Simulation summary

ordered LaLiHf₀.₅Zr₀.₅Pt₂ (C222, orthorhombic) by r2SCAN meta-GGA → formation enthalpy -0.91 eV/atom